Calculated properties

r2SCAN+rVV10 gives Ta2I7Br (Cm, monoclinic) a net magnetic moment of 0.00 μB per atom.
DFT (r2SCAN) predicts that Li5Co3Mn2O10 (C2, monoclinic) has a net magnetic moment of 0.00 μB per atom.
DFT (r2SCAN) predicts that YNiPdSn (F-43m) has a net magnetic moment of 0.00 μB per atom.
DFT (r2SCAN) predicts that Gd2Co5B4 (Fmmm, orthorhombic) has a net magnetic moment of 1.24 μB per atom.
DFT (r2SCAN) gives CuCoGa4S8 (C2) a net magnetic moment of 0.15 μB per atom.
HSEsol predicts that CsLiHgCl4 (I-4, tetragonal) has a net magnetic moment of 0.00 μB per atom.
hybrid DFT (HSE06) gives BeNH (P4/nmm, tetragonal) a net magnetic moment of 0.00 μB per atom.
DFT (r2SCAN) predicts that PbCuNiF6 (P2_1, monoclinic) has a net magnetic moment of 0.00 μB per atom.
r2SCAN+rVV10 predicts that RbAuS (P21/m) has a net magnetic moment of 0.00 μB per atom.
DFT (r2SCAN) predicts that Li2Fe3Ni9BP6 (P-6, hexagonal) has a net magnetic moment of 0.37 μB per atom.
hybrid DFT (HSE06) predicts that Rb2K4O3 (C2/m, monoclinic) has a net magnetic moment of 0.00 μB per atom.
r2SCAN+rVV10 gives CaBr2 (R-3m, rhombohedral) a net magnetic moment of 0.00 μB per atom.